DFT results

compound  symmetry  case  method  remark  result
Ru7Nb2Ta5  #123  (001)-plane biaxial strain: +4.5%, cell clamped out of plane  GGA-PBEsol  -  avg. NN distance r_NN 2.746 Å; d_min(Ta–first shell) 2.668 Å; distance from tantalum to the furthest atom in its first coordination sphere 3.449 Å
V2Ti2WC5  #160  (0001)-plane biaxial strain: +2.4%, cell clamped out of plane  GGA-PBE  -  avg. NN distance r_NN 2.160 Å; d_min(C–first shell) 2.106 Å; distance from carbon to the furthest atom in its first coordination sphere 2.202 Å
Pd4LaCaAs4  #12  at the lattice parameters of SrLaPd4As4  GGA-PBEsol  -  avg. NN distance r_NN 2.674 Å; mean Ca-site bond distance (CN = 16) 3.329 Å
Zr2NiAuIn  Cmmm  +1.2% shear strain between [001] and [010]  GGA-PBEsol  -  avg. NN distance r_NN 2.663 Å; d_min(In–first shell) 2.866 Å; distance from indium to the furthest atom in its first coordination sphere 3.375 Å
Sc4YN5  #71  shear strain of +1.5% between the [100] and [010] directions  r²SCAN  -  avg. NN distance r_NN 2.256 Å; d_min(N–first shell) 2.237 Å; distance from nitrogen to the furthest atom in its first coordination sphere 2.374 Å
SbB2As3  #187  -  PBE+D3(BJ)  doubtful: the k-mesh, or the interpolation on it, may be too coarse  avg. NN distance r_NN 2.198 Å; d_min(Sb–first shell) 2.618 Å; distance from antimony to the furthest atom in its first coordination sphere 2.618 Å
Zr2Se3S  -  sheet, on the lattice of Pt2Se3S  GGA-PBEsol  -  avg. NN distance r_NN 2.611 Å; out-of-plane distance between the outermost atoms 3.257 Å; mean Zr-site bond distance (CN = 6) 2.634 Å
Pd3IrPt2Ge3  Pm  +3% biaxial strain in the (010) plane, other dimensions held  r²SCAN  -  avg. NN distance r_NN 2.534 Å; d_min(Pd–first shell) 2.517 Å; distance from palladium to the furthest atom in its first coordination sphere 3.265 Å
orthorhombic PtSi  Pnma  +3% biaxial strain in the (001) plane, other dimensions held  GGA-PBE  -  avg. NN distance r_NN 2.446 Å; d_min(Si–first shell) 2.446 Å; distance from silicon to the furthest atom in its first coordination sphere 2.974 Å
GaSbP2  P-4m2  on the lattice of GaAlP2  GGA-PBEsol  -  avg. NN distance r_NN 2.304 Å; mean Sb-site bond distance (CN = 4) 2.503 Å
NiCu2Zn  P4/mmm  +3% uniaxial strain along [001], other dimensions held  GGA-PBE  -  avg. NN distance r_NN 2.547 Å; d_min(Ni–first shell) 2.547 Å; distance from nickel to the furthest atom in its first coordination sphere 2.624 Å
TaWCN  Pmm2  +2% biaxial strain in the (001) plane, other dimensions held  GGA-PBEsol  -  avg. NN distance r_NN 2.231 Å; d_min(Ta–first shell) 2.240 Å; distance from tantalum to the furthest atom in its first coordination sphere 2.246 Å
Al3Ga3N2As4  #156  at the lattice parameters of In3Al3N2As4  GGA-PBEsol  -  avg. NN distance r_NN 2.261 Å; average distance from the Ga site to its first coordination shell 2.348 Å
InScN2  #156  (0001)-plane biaxial strain: +3.6%, cell clamped out of plane  GGA-PBE  -  avg. NN distance r_NN 2.175 Å; d_min(Sc–first shell) 2.136 Å; distance from scandium to the furthest atom in its first coordination sphere 2.192 Å
Hf4Co4Si7  #139  (001)-plane biaxial strain: -3%, cell clamped out of plane  GGA-PBE  -  avg. NN distance r_NN 2.411 Å; d_min(Si–first shell) 2.300 Å; distance from silicon to the furthest atom in its first coordination sphere 2.740 Å
Mn2SeTe  #187  (0001)-plane biaxial strain: +1.6%, cell clamped out of plane  GGA-PBE  -  avg. NN distance r_NN 2.764 Å; d_min(Mn–first shell) 2.734 Å; distance from manganese to the furthest atom in its first coordination sphere 2.956 Å
YSc2N3  #71  at the lattice parameters of Sc2InN3  GGA-PBE  -  avg. NN distance r_NN 2.242 Å; mean Y-site bond distance (CN = 6) 2.333 Å
Nb4Li5O8  #216  at the lattice parameters of Li5V4O8  GGA-PBE  doubtful: a control may not isolate what it is meant to, or may not be quite as described  avg. NN distance r_NN 1.916 Å; mean Nb-site bond distance (CN = 6) 2.159 Å
PF5  #194  shear strain of +4.5% between the [1-100] and [0001] directions  r2SCAN+D3(BJ)  -  avg. NN distance r_NN 1.557 Å; d_min(P–first shell) 1.537 Å; distance from phosphorus to the furthest atom in its first coordination sphere 1.597 Å
m-ZrO2  -  (001)-plane biaxial strain: +3%, cell clamped out of plane  GGA-PBE  -  avg. NN distance r_NN 2.115 Å; d_min(Zr–first shell) 2.087 Å; distance from zirconium to the furthest atom in its first coordination sphere 2.445 Å
TiTa2Nb3N6  Cm  +4.5% shear strain between [001] and [010]  GGA-PBEsol  -  avg. NN distance r_NN 2.129 Å; d_min(Ta–first shell) 2.079 Å; distance from tantalum to the furthest atom in its first coordination sphere 2.254 Å
GeSc2Te4  -  sheet, +1.6% uniaxial strain along a shortest lattice vector  GGA-PBEsol  -  avg. NN distance r_NN 2.861 Å; out-of-plane distance between the outermost atoms 10.22 Å; d_min(Te–first shell) 2.810 Å; distance from tellurium to the furthest atom in its first coordination sphere 3.047 Å; in-plane transverse strain -0.350 %
HfZrTaSe6  -  sheet, +1.5% biaxial strain in its plane  GGA-PBEsol  -  avg. NN distance r_NN 2.624 Å; out-of-plane distance between the outermost atoms 3.206 Å; d_min(Ta–first shell) 2.584 Å; distance from tantalum to the furthest atom in its first coordination sphere 2.611 Å
Tl3Ge  #194  at the lattice parameters of Tl3Pb  LDA  -  avg. NN distance r_NN 3.295 Å; mean Ge-site bond distance (CN = 12) 3.373 Å